Relaxed structures from a DFT study of O on N's site next to a vacancy of B in BN (P63/mmc); at the measured lattice

They can include metastable forms, forms that only their symmetry keeps from distorting, and reference structures, such as a clean host or a free molecule. Many lattices were held, and may come from another functional. Learned potentials proposed many of the starting structures, and made any amorphous part.

A supercell with the defect (47 B, 47 N and 1 O atoms, net moment 2 μB), relaxed in r2SCAN:
95
Lattice="7.512 0 6.661 -7.512 0 6.661 0 -8.6741 -6.661" pbc="T T T"
N 1.268 -7.98 -4.997
B 0.039 -7.231 -4.996
B -3.762 -7.944 -1.669
B -1.259 -7.945 -1.681
B 1.245 -7.943 -1.675
B 3.75 -7.944 -1.665
N -2.51 -7.221 -1.672
N -0.006 -7.221 -1.674
N 2.498 -7.221 -1.669
B -2.51 -5.776 -1.668
B -0.007 -5.776 -1.668
B 2.498 -5.775 -1.667
N -1.258 -5.052 -1.664
N 1.246 -5.052 -1.664
B 1.246 -3.606 -1.658
N -0.006 -2.883 -1.648
N -3.738 -7.949 1.666
N -1.24 -7.945 1.667
N 1.256 -7.942 1.668
N 3.747 -7.934 1.668
N 6.268 -7.779 1.665
B -4.994 -7.24 1.665
B -2.486 -7.22 1.666
B 0.009 -7.22 1.668
B 2.503 -7.215 1.668
B 4.988 -7.215 1.667
N -4.995 -5.792 1.666
N -2.483 -5.773 1.666
N 0.015 -5.773 1.667
N 2.514 -5.772 1.667
N 5.016 -5.76 1.667
B -6.239 -5.056 1.666
B -3.742 -5.067 1.666
B 1.268 -5.054 1.666
B -1.228 -5.045 1.666
B 3.766 -5.049 1.667
N -3.749 -3.626 1.666
N -1.21 -3.593 1.665
N 1.279 -3.61 1.664
N 3.777 -3.608 1.666
B -2.476 -2.908 1.665
B 0.046 -2.872 1.663
B 2.532 -2.891 1.665
N -2.644 -1.523 1.663
O 0.093 -1.485 1.66
N 2.53 -1.449 1.664
B 1.272 -0.752 1.663
B -1.259 -7.945 5.01
B 1.245 -7.943 5.005
N -2.51 -7.221 5
N -0.006 -7.221 5.003
N 2.498 -7.221 4.998
B -2.51 -5.776 4.996
B -0.007 -5.776 4.996
B 2.498 -5.775 4.995
N -3.762 -5.052 4.995
N -1.258 -5.052 4.992
N 1.246 -5.052 4.993
N 3.75 -5.052 4.994
B -3.762 -3.607 4.992
B -1.259 -3.607 4.985
B 1.246 -3.606 4.988
B 3.75 -3.607 4.996
B 6.253 -3.607 5.004
N -5.014 -2.884 4.999
N -2.51 -2.884 4.987
N -0.006 -2.883 4.978
N 2.498 -2.884 4.99
N 5.002 -2.884 5.002
B -5.014 -1.438 5
B -2.51 -1.438 4.981
B -0.009 -1.437 4.978
B 2.498 -1.438 4.99
B 5.002 -1.438 5.009
N -6.266 -0.715 5.012
N -3.762 -0.715 4.992
N -1.258 -0.715 4.984
N 1.246 -0.715 4.979
N 3.75 -0.715 4.997
N 6.254 -0.715 5.006
N 0.022 -5.77 8.327
B -1.234 -5.053 8.327
N -1.235 -3.608 8.327
N 1.266 -3.612 8.328
B -2.483 -2.886 8.327
B 0.016 -2.887 8.328
B 2.516 -2.89 8.328
N -2.487 -1.441 8.327
N 0.008 -1.441 8.328
N 2.495 -1.444 8.329
B -3.733 -0.718 8.327
B -1.238 -0.716 8.328
B 1.254 -0.714 8.329
B 3.741 -0.693 8.328
B -0.009 -1.437 11.673

A supercell with the defect (47 B, 47 N and 1 O atoms, net moment 2 μB), relaxed in HSE06:
95
Lattice="7.512 0 6.661 -7.512 0 6.661 0 -8.6741 -6.661" pbc="T T T"
N 1.268 -7.983 -4.997
B 0.042 -7.226 -4.997
B -3.762 -7.943 -1.669
B -1.259 -7.944 -1.681
B 1.245 -7.943 -1.675
B 3.75 -7.943 -1.664
N -2.51 -7.22 -1.672
N -0.006 -7.22 -1.674
N 2.498 -7.22 -1.669
B -2.51 -5.775 -1.668
B -0.007 -5.775 -1.668
B 2.497 -5.774 -1.666
N -1.258 -5.052 -1.664
N 1.246 -5.051 -1.664
B 1.246 -3.606 -1.659
N -0.006 -2.883 -1.649
N -3.737 -7.95 1.665
N -1.239 -7.945 1.666
N 1.256 -7.944 1.668
N 3.748 -7.936 1.666
N 6.268 -7.768 1.662
B -4.995 -7.242 1.664
B -2.486 -7.221 1.665
B 0.01 -7.221 1.667
B 2.503 -7.217 1.667
B 4.985 -7.209 1.665
N -4.996 -5.794 1.665
N -2.482 -5.774 1.665
N 0.016 -5.775 1.666
N 2.515 -5.774 1.667
N 5.015 -5.758 1.666
B -6.239 -5.056 1.665
B -3.743 -5.07 1.665
B 1.269 -5.057 1.666
B -1.227 -5.046 1.665
B 3.767 -5.048 1.667
N -3.75 -3.629 1.665
N -1.209 -3.594 1.664
N 1.282 -3.613 1.665
N 3.778 -3.608 1.666
B -2.479 -2.915 1.664
B 0.051 -2.875 1.665
B 2.534 -2.892 1.665
N -2.654 -1.53 1.662
O 0.104 -1.492 1.667
N 2.534 -1.45 1.665
B 1.276 -0.757 1.665
B -1.259 -7.944 5.011
B 1.245 -7.943 5.005
N -2.51 -7.22 5.001
N -0.006 -7.22 5.004
N 2.498 -7.22 4.998
B -2.51 -5.775 4.997
B -0.007 -5.775 4.997
B 2.498 -5.774 4.996
N -3.762 -5.052 4.995
N -1.258 -5.052 4.993
N 1.246 -5.051 4.994
N 3.75 -5.052 4.995
B -3.762 -3.606 4.992
B -1.259 -3.606 4.986
B 1.245 -3.606 4.989
B 3.75 -3.606 4.997
B 6.253 -3.606 5.005
N -5.014 -2.883 4.999
N -2.51 -2.883 4.987
N -0.006 -2.883 4.979
N 2.498 -2.883 4.991
N 5.002 -2.883 5.003
B -5.014 -1.437 5
B -2.51 -1.437 4.981
B -0.009 -1.436 4.979
B 2.498 -1.437 4.991
B 5.002 -1.437 5.009
N -6.266 -0.715 5.012
N -3.762 -0.714 4.991
N -1.258 -0.714 4.984
N 1.246 -0.715 4.98
N 3.75 -0.714 4.998
N 6.254 -0.714 5.007
N 0.023 -5.769 8.326
B -1.234 -5.053 8.327
N -1.234 -3.608 8.327
N 1.266 -3.612 8.328
B -2.482 -2.886 8.327
B 0.016 -2.887 8.328
B 2.516 -2.891 8.327
N -2.485 -1.442 8.326
N 0.008 -1.442 8.328
N 2.492 -1.445 8.328
B -3.731 -0.719 8.326
B -1.238 -0.717 8.327
B 1.252 -0.716 8.328
B 3.735 -0.695 8.326
B -0.009 -1.436 11.672

A supercell with the defect (47 B, 47 N and 1 O atoms, net moment 2 μB), relaxed in PBEsol:
95
Lattice="7.512 0 6.661 -7.512 0 6.661 0 -8.6741 -6.661" pbc="T T T"
N 1.272 -7.978 -4.998
B 0.036 -7.234 -4.999
B -3.765 -7.944 -1.669
B -1.262 -7.945 -1.682
B 1.242 -7.944 -1.676
B 3.747 -7.944 -1.664
N -2.513 -7.221 -1.673
N -0.008 -7.221 -1.676
N 2.495 -7.221 -1.67
B -2.513 -5.776 -1.668
B -0.01 -5.776 -1.669
B 2.495 -5.776 -1.667
N -1.261 -5.053 -1.664
N 1.243 -5.052 -1.664
B 1.243 -3.607 -1.658
N -0.009 -2.884 -1.648
N -3.735 -7.948 1.665
N -1.237 -7.945 1.667
N 1.259 -7.942 1.669
N 3.749 -7.933 1.669
N 6.271 -7.791 1.658
B -4.992 -7.239 1.664
B -2.484 -7.219 1.665
B 0.012 -7.219 1.668
B 2.506 -7.214 1.669
B 4.995 -7.219 1.665
N -4.991 -5.79 1.664
N -2.48 -5.773 1.665
N 0.018 -5.773 1.667
N 2.516 -5.771 1.668
N 5.021 -5.761 1.666
B -6.236 -5.057 1.664
B -3.738 -5.066 1.665
B 1.269 -5.052 1.666
B 3.769 -5.051 1.667
B -1.226 -5.044 1.666
N -3.747 -3.623 1.666
N -1.208 -3.593 1.665
N 1.28 -3.607 1.664
N 3.78 -3.608 1.666
B -2.472 -2.9 1.666
B 0.044 -2.869 1.664
B 2.534 -2.89 1.665
N -2.631 -1.516 1.666
O 0.086 -1.478 1.664
N 2.53 -1.448 1.664
B 1.271 -0.749 1.664
B -1.262 -7.945 5.012
B 1.242 -7.944 5.006
N -2.513 -7.221 5.001
N -0.008 -7.221 5.004
N 2.495 -7.221 4.999
B -2.513 -5.776 4.997
B -0.01 -5.776 4.998
B 2.495 -5.776 4.996
N -3.764 -5.053 4.995
N -1.261 -5.053 4.993
N 1.243 -5.052 4.994
N 3.748 -5.053 4.995
B -3.765 -3.607 4.992
B -1.262 -3.607 4.986
B 1.243 -3.607 4.988
B 3.747 -3.607 4.997
B 6.25 -3.607 5.005
N -5.016 -2.884 5
N -2.512 -2.884 4.987
N -0.008 -2.884 4.979
N 2.496 -2.884 4.991
N 5 -2.884 5.003
B -5.017 -1.438 5
B -2.513 -1.438 4.981
B -0.011 -1.437 4.98
B 2.495 -1.438 4.991
B 4.999 -1.438 5.01
N -6.269 -0.716 5.013
N -3.765 -0.715 4.992
N -1.261 -0.715 4.985
N 1.243 -0.716 4.979
N 3.747 -0.715 4.998
N 6.251 -0.715 5.006
N 0.023 -5.771 8.325
B -1.232 -5.053 8.326
N -1.232 -3.608 8.327
N 1.268 -3.612 8.327
B -2.48 -2.885 8.327
B 0.019 -2.887 8.327
B 2.52 -2.889 8.327
N -2.485 -1.441 8.326
N 0.012 -1.441 8.328
N 2.501 -1.445 8.329
B -3.731 -0.717 8.326
B -1.235 -0.716 8.327
B 1.258 -0.713 8.329
B 3.751 -0.693 8.329
B -0.012 -1.437 11.672

A supercell with the defect (47 B, 47 N and 1 O atoms, net moment 2 μB), relaxed in RPBE:
95
Lattice="7.512 0 6.661 -7.512 0 6.661 0 -8.6741 -6.661" pbc="T T T"
N 1.27 -7.98 -4.997
B 0.035 -7.236 -4.999
B -3.763 -7.943 -1.673
B -1.26 -7.944 -1.691
B 1.243 -7.943 -1.679
B 3.748 -7.943 -1.66
N -2.511 -7.22 -1.678
N -0.007 -7.22 -1.68
N 2.497 -7.22 -1.669
B -2.512 -5.775 -1.67
B -0.008 -5.775 -1.67
B 2.496 -5.775 -1.667
N -1.259 -5.052 -1.664
N 1.245 -5.051 -1.664
B -1.261 -3.606 -1.652
B 1.244 -3.606 -1.656
N -0.007 -2.883 -1.643
N -3.737 -7.949 1.665
N -1.238 -7.946 1.666
N 1.258 -7.943 1.668
N 3.748 -7.934 1.668
N 6.269 -7.798 1.656
B -4.993 -7.24 1.665
B -2.485 -7.22 1.665
B 0.011 -7.22 1.667
B 2.505 -7.215 1.668
B 4.994 -7.222 1.664
N -4.993 -5.792 1.665
N -2.481 -5.774 1.665
N 0.016 -5.774 1.666
N 2.514 -5.772 1.667
N 5.02 -5.764 1.665
B -6.238 -5.058 1.665
B -3.739 -5.066 1.665
B 1.267 -5.053 1.666
B 3.768 -5.052 1.666
B -1.227 -5.045 1.666
N -3.747 -3.623 1.666
N -1.21 -3.593 1.666
N 1.278 -3.607 1.665
N 3.778 -3.609 1.666
B -2.473 -2.901 1.666
B 0.042 -2.868 1.666
B 2.532 -2.891 1.665
N -2.627 -1.514 1.664
O 0.076 -1.475 1.667
N 2.528 -1.449 1.665
B 1.268 -0.75 1.665
B -1.26 -7.944 5.02
B 1.243 -7.943 5.009
N -2.512 -7.22 5.007
N -0.007 -7.22 5.009
N 2.497 -7.22 4.999
B -2.512 -5.775 4.999
B -0.008 -5.775 4.999
B 2.496 -5.775 4.996
N -3.763 -5.052 4.995
N -1.259 -5.052 4.993
N 1.245 -5.051 4.994
N 3.749 -5.052 4.995
B -3.763 -3.606 4.991
B -1.26 -3.606 4.982
B 1.244 -3.606 4.987
B 3.749 -3.606 4.999
N -5.015 -2.883 5
N -2.511 -2.883 4.982
N -0.007 -2.883 4.974
N 2.497 -2.883 4.992
N 5.001 -2.883 5.009
B -5.016 -1.437 5.001
B -2.511 -1.437 4.972
B -0.01 -1.436 4.971
B 2.496 -1.437 4.991
B 5.001 -1.437 5.018
N -6.267 -0.715 5.018
N -3.763 -0.714 4.987
N -1.259 -0.714 4.972
N 1.245 -0.715 4.975
N 3.749 -0.714 5.003
N 6.252 -0.714 5.019
N 0.022 -5.774 8.325
B -1.233 -5.055 8.326
N -1.233 -3.609 8.326
N 1.267 -3.614 8.327
B -2.482 -2.887 8.326
B 0.018 -2.888 8.327
B 2.519 -2.89 8.327
N -2.486 -1.442 8.326
N 0.011 -1.442 8.328
N 2.5 -1.445 8.328
B -3.733 -0.719 8.326
B -1.237 -0.717 8.327
B 1.257 -0.715 8.328
B 3.75 -0.694 8.328
B -0.01 -1.436 11.681
